Calculated properties

Compound & Case & Method & Remark & Result \\
\hline
isolated neutral Co–Ge atom pair & spin treatment: unrestricted, state: lowest found & scalar-relativistic LDA & unlike r2SCAN's & net unpaired electron count at an internuclear distance of 1 Å 1 \\
an isolated pair of neutral Mo and Tc atoms & lowest electronic state found, spin-unrestricted & scalar-relativistic PBE0 & unlike r2SCAN's & net unpaired electron count at an internuclear distance of 0.45 Å 1 \\
isolated neutral F–Ca atom pair & spin treatment: unrestricted, state: lowest found & scalar-relativistic Hartree-Fock & unlike r2SCAN's & net unpaired electron count at an internuclear distance of 0.35 Å 3 \\
isolated neutral Se–Ba atom pair & spin treatment: unrestricted, state: lowest found & scalar-relativistic r2SCAN & - & net unpaired electron count at an internuclear distance of 0.7 Å 2; net unpaired electron count at an internuclear distance of 0.8 Å 2; net unpaired electron count at an internuclear distance of 0.9 Å 2; net unpaired electron count at an internuclear distance of 1 Å 2; net unpaired electron count at an internuclear distance of 1.1 Å 2; net unpaired electron count at an internuclear distance of 1.2 Å 2 \\
isolated neutral Cr–Sr atom pair & spin treatment: unrestricted, state: lowest found & scalar-relativistic r2SCAN & spin-contaminated, so the true ground state's may differ & net unpaired electron count at an internuclear distance of 2.2 Å 4 \\
isolated neutral Br–Lu atom pair & spin treatment: unrestricted, state: lowest found & scalar-relativistic PBE0 & unlike r2SCAN's & net unpaired electron count at an internuclear distance of 1 Å 2 \\
an isolated pair of neutral He and V atoms & lowest electronic state found, spin-unrestricted & scalar-relativistic r2SCAN & - & net unpaired electron count at an internuclear distance of 0.25 Å 1; net unpaired electron count at an internuclear distance of 0.3 Å 1; net unpaired electron count at an internuclear distance of 0.35 Å 1; net unpaired electron count at an internuclear distance of 0.4 Å 1; net unpaired electron count at an internuclear distance of 0.45 Å 1; net unpaired electron count at an internuclear distance of 0.6 Å 3 \\
isolated neutral S–Sb atom pair & spin treatment: unrestricted, state: lowest found & scalar-relativistic r2SCAN & - & net unpaired electron count at an internuclear distance of 1.2 Å 1; net unpaired electron count at an internuclear distance of 1.3 Å 1; net unpaired electron count at an internuclear distance of 1.4 Å 1; net unpaired electron count at an internuclear distance of 1.5 Å 1; net unpaired electron count at an internuclear distance of 1.6 Å 1; net unpaired electron count at an internuclear distance of 1.8 Å 1 \\